Si–O bond cleavage in Si(OH)$_{3}$-OSiH$_{3}$ (a cluster model of SiO$_{2}$) by H$_{3}$PO$_{4}$ in aqueous solution, explicit solvation by 6 further H2O, 1 mol dm⁻³ etchant, by an associative mechanism / ωB97M-V/C-PCM//B3LYP-D4 (remark: this method missed its lab check; the change with temperature is unreliable) / log₁₀(k$_{TST}$/s⁻¹) per bond (80 °C, [etchant] = 1 M) 0.5 / log₁₀(k$_{TST}$/s⁻¹) per bond (160 °C, [etchant] = 1 M) 1.0
Si-Si bond oxidation in an aqueous medium with HO$_{2}$⁻ as the oxidant (silicon represented by a Si(SiH$_{3}$)F$_{2}$-SiH$_{3}$ cluster), 1 additional explicit water molecule(s), etchant 1 mol/L, stepwise oxidation / r2SCAN-D4/SMD//B3LYP-D4 (remark: this method missed its lab check; the change with temperature is unreliable; with so few waters the barrier may be far off) / log₁₀(k$_{TST}$/s⁻¹) per bond (80 °C, [etchant] = 1 M) 8.6
aqueous oxidation of the Si-Si bond of SiF3-SiH2PH2 (a cluster model of phosphorus-doped silicon) by H2O2, 3 more waters included explicitly, 1 mol dm⁻³ etchant, oxidation proceeds stepwise / DLPNO-CCSD(T)/CBS//B3LYP-D4 plus ωB97M-V/SMD solvation (remark: this method missed its lab check; the change with temperature is unreliable) / log₁₀(k$_{TST}$/s⁻¹) per bond (80 °C, [etchant] = 1 M) 2.3
the aqueous cleavage of the Si-O bond of Si(OH)2-O in the ring Si(OH)2O(SiH2O)4 (a cluster model of SiO2) by H2F3⁻, 3 further explicit waters, etchant at 1 mol/L, associative path / LC-ωPBE-D3(BJ)/SMD//B3LYP-D4 (remark: this method missed its lab check; the change with temperature is unreliable) / log₁₀(k$_{TST}$/s⁻¹) per bond (80 °C, [etchant] = 1 M) 4.3
Ge(GeH$_{3}$)$_{3}$-GeH$_{3}$ germanium cluster model with its Ge-Ge bond oxidized by H$_{2}$O$_{2}$ and HF in aqueous solution, 3 extra explicit H2O, preassociated etchant at 1 mol/L, concerted oxidation / r2SCAN-D4/SMD//B3LYP-D4 (remark: this method missed its lab check; the change with temperature is unreliable; B3LYP-D4 and ωB97M-V disagree, so the saddle may be misplaced; ωB97M-V's barriers for Ge and SiGe are far above those from measured etch rates) / base-10 logarithm of the per-bond Eyring rate in s⁻¹ at 80 °C and a pre-associated etchant concentration of 1 mol L⁻¹ -3.6
aqueous-phase rupture of the Si–H bond of Si(OH)$_{3}$-H by the HF$_{2}$⁻ anion, with the NH$_{4}$⁺ cation, 3 additional explicit water molecules, 1 M preassociated etchant, associative pathway / PBE0-D3(BJ)/SMD//B3LYP-D4 (remark: this method missed its lab check; the change with temperature is unreliable) / base-10 logarithm of the per-bond Eyring rate in s⁻¹ at 80 °C and a pre-associated etchant concentration of 1 mol L⁻¹ 2.9
F⁻-mediated splitting of Si(OH)$_{3}$-Ge(SiH$_{3}$)$_{3}$ (SiGe model cluster) at its Si–Ge bond under aqueous conditions, explicit solvation by 3 further H2O, 1 mol dm⁻³ etchant, by an associative mechanism / ωB97M-V/C-PCM//B3LYP-D4 (remark: this method missed its lab check; the change with temperature is unreliable; ωB97M-V's barriers for Ge and SiGe are far above those from measured etch rates) / log₁₀(k$_{TST}$/s⁻¹) per bond (80 °C, [etchant] = 1 M) 5.2
aqueous cleavage of the Si-O bond of Si(OH)3-OGe(OH)3 (a cluster model of SiGe's oxide) by HF2⁻ with NH4⁺, 3 additional explicit water molecules, 1 M preassociated etchant, associative pathway / ωB97M-V/C-PCM//B3LYP-D4 (remark: this method missed its lab check; the change with temperature is unreliable) / base-10 logarithm of the per-bond Eyring rate in s⁻¹ at 80 °C and a pre-associated etchant concentration of 1 mol L⁻¹ 4.7
cleavage of the Ge–O bond by H$_{3}$PO$_{4}$ in water for the Ge(OH)$_{2}$F-OSiH$_{3}$ cluster model of oxidized SiGe, explicit solvation by 3 further H2O, 1 mol dm⁻³ etchant, by an associative mechanism / ωB97M-V/C-PCM//B3LYP-D4 (remark: this method missed its lab check; the change with temperature is unreliable) / log₁₀(k$_{TST}$/s⁻¹) per bond (80 °C, [etchant] = 1 M) 2.0
wet-etch step in which aqueous HF$_{2}$⁻ breaks the Ge-Si bond of the SiGe cluster model GeH$_{2}$(SiH$_{3}$)-SiH$_{3}$, no further explicit solvent waters, etchant at 1 M, direct pathway, no adduct / LC-ωPBE-D3(BJ)/SMD//B3LYP-D4 (remark: this method missed its lab check; the change with temperature is unreliable; with so few waters the barrier may be far off; ωB97M-V's barriers for Ge and SiGe are far above those from measured etch rates) / log₁₀(k$_{TST}$/s⁻¹) per bond (80 °C, [etchant] = 1 M) -10.9
reaction of aqueous HF$_{2}$⁻ with Si(SiH$_{3}$)$_{3}$-Cl (a cluster model of Si after halogen etching) that breaks the Si-Cl bond, explicit solvation by 3 further H2O, 1 mol dm⁻³ etchant, by an associative mechanism / r2SCAN-D4/SMD//B3LYP-D4 (remark: this method missed its lab check; the change with temperature is unreliable) / log₁₀(k$_{TST}$/s⁻¹) per bond (80 °C, [etchant] = 1 M) 7.6
aqueous-phase Ge–Ge cleavage reaction of GeH$_{2}$(GeH$_{3}$)-GeH$_{3}$ (a cluster model for Ge) with HF, 1 additional explicit water molecule(s), etchant 1 mol/L, direct mechanism without adduct / LC-ωPBE-D3(BJ)/SMD//B3LYP-D4 (remark: this method missed its lab check; the change with temperature is unreliable; ωB97M-V's barriers for Ge and SiGe are far above those from measured etch rates) / log₁₀(k$_{TST}$/s⁻¹) per bond (80 °C, [etchant] = 1 M) -18.2